Computed values

- monoclinic Mg3MoN4 in P21/m: DFT (r2SCAN) theoretical bandgap energy 2.56 eV
- trigonal VSi2B2O8 in P-3: r²SCAN+U bulk modulus B 163 GPa
- AlV8N9 in R-3m: DFT (r2SCAN) V/N 8.5 A^3/atom
- orthorhombic MnCoRu6 in Pmm2: DFT (r2SCAN) bulk modulus B 251 GPa
- α-BBO (BaB2O4): r²SCAN+rVV10 bulk modulus B 48 GPa [lab value: BaB2O4 (phase not stated): bulk modulus = 60.6 GPa]
- half-Heusler LiMgSb: r²SCAN+rVV10 crystal density 3.52 g/cm3, energy above the convex hull of competing phases -87 meV/atom, E_coh 2.76 eV atom⁻¹
- monoclinic Co2Au2Se5 in P2/m: r²SCAN+rVV10 (remark: the magnetic order is undecided) largest local moment 0.47 μ_B, saturation magnetisation μ_0M_s 0.03 T, spin polarization ratio at the Fermi energy (absolute value) 65 %, energy gain of the FM state over the most stable alternative spin configuration 3 meV per magnetic atom
- m-Ni4B3, (11-1) surface plane, ISPIN = 1: DFT (r2SCAN) γ_surf 2.13 J m⁻²
- rhombohedral Ca2MnAl3 in R-3m, (11-23) surface plane: DFT (r2SCAN) E_vac − EF 3.44 eV
- triclinic MoGe2P6 in P-1: r²SCAN+rVV10 bulk modulus B 122 GPa
- orthorhombic KSrTaTcO6 in Cmmm: DFT (r2SCAN) E_form -2.69 eV atom⁻¹
- trigonal Mn4Fe2Ga3 in P-3m1: DFT (r2SCAN) crystal density 7.34 g/cm3, energy above the convex hull of competing phases 52 meV/atom, E_coh 3.55 eV atom⁻¹, electronic DOS g(EF) 0.57 per eV per atom
- LiCoCr4S8 in F-43m: DFT (r2SCAN) crystal density 3.60 g/cm3, energy above the convex hull of competing phases 21 meV/atom, E_coh 4.14 eV atom⁻¹, electronic DOS g(EF) 0.38 per eV per atom
- monoclinic Ba2Sc2Se5 in C2/c: PET-MAD, harmonic, on a structure that the potential relaxed and DFT didn't lowest zone-center optical phonon frequency (MLIP, imaginary shown as negative) 43 cm⁻¹, MLIP highest zone-center phonon frequency without the non-analytical correction 293 cm⁻¹, lowest phonon frequency at cell-doubling wavevectors from a machine-learning potential (negative if imaginary) 25 cm⁻¹, frequency of the most unstable phonon mode with a machine-learned interatomic potential (negative, or 0 if all modes are stable) 0 cm⁻¹, MLIP maximum phonon frequency 299 cm⁻¹, average vibrational frequency calculated with a machine-learned force field 133 cm⁻¹
- monoclinic BaV2Sb2 in Pm: DFT (r2SCAN) crystal density 5.93 g/cm3, energy above the convex hull of competing phases 71 meV/atom, E_coh 3.89 eV atom⁻¹, electronic DOS g(EF) 0.47 per eV per atom
- monoclinic Ba2SmMgN3 in C2/m: DFT (r2SCAN) E_form -0.84 eV atom⁻¹
- GaAlP2 in P-4m2: DFT (r2SCAN) net spin moment 0.00 μB per atom
- Ti2MoN4 in P63/m: DFT (r2SCAN) V/N 10.4 A^3/atom
- tetragonal LaCr3 in I4/mmm: PET-OMat, harmonic, on a structure that the potential relaxed and DFT didn't lowest zone-center optical phonon frequency (MLIP, imaginary shown as negative) 10 cm⁻¹, MLIP highest zone-center phonon frequency without the non-analytical correction 348 cm⁻¹, lowest phonon frequency at cell-doubling wavevectors from a machine-learning potential (negative if imaginary) 5 cm⁻¹, frequency of the most unstable phonon mode with a machine-learned interatomic potential (negative, or 0 if all modes are stable) 0 cm⁻¹, MLIP maximum phonon frequency 348 cm⁻¹, average vibrational frequency calculated with a machine-learned force field 197 cm⁻¹
- tetragonal CaFe2As2 in I4/mmm: DFT (r2SCAN) E_form -0.58 eV atom⁻¹
- MgTi3O6 in R-3: r²SCAN+U largest local moment 0.45 μ_B, saturation magnetisation μ_0M_s 0.00 T, energy gain of the FM state over the most stable alternative spin configuration -23 meV per magnetic atom
- orthorhombic Mn2NiSb in Pmn21: DFT (r2SCAN) largest local moment 3.73 μ_B, saturation magnetisation μ_0M_s 0.00 T, spin polarization ratio at the Fermi energy (absolute value) 0.00 %
- monoclinic CuMg4Ni3O8 in C2/m: r²SCAN+U shear modulus 106 GPa, E-modulus 267 GPa
- triclinic Cu5O4 in P-1: hybrid DFT (HSE06) net spin moment 0.00 μB per atom
- trigonal NiPd5 in P-3m1, double counting: fixed, bands: pbesol, kelvin: 600: PBEsol+DMFT at 600 K with a fixed double counting magnetic-ion character at the poorer band edge in DMFT, set to 0 if gapless or if a wide band determines the gap 0.00 %
- monoclinic Pt2ZrSe4 in P21/m: r²SCAN+rVV10 V/N 20.1 A^3/atom
- CON2S2 in C2/c: r²SCAN+rVV10 V/N 15.5 A^3/atom
- orthorhombic Al2RhO5 in Pnnm: DFT (r2SCAN) (remark: the magnetic order is undecided) net spin moment 0.12 μB per atom
- trigonal NiSn2Te3 in P3: r²SCAN+rVV10 (remark: the magnetic order is undecided) largest local moment 0.70 μ_B, saturation magnetisation μ_0M_s 0.01 T, spin polarization ratio at the Fermi energy (absolute value) 15 %, energy gain of the FM state over the most stable alternative spin configuration 0.0 meV per magnetic atom
- triclinic YAu2InSe5 in P-1: r²SCAN+rVV10 theoretical bandgap energy 0.46 eV
- rhombohedral KGa3Te8Cl12 in R32: hybrid DFT (HSE06) theoretical Eg^dir 2.09 eV, theoretical band gap in the presence of spin-orbit coupling 1.80 eV
- tetragonal MoF4 in I4/mmm: r²SCAN+U+rVV10 shear modulus 44.4 GPa, E-modulus 109 GPa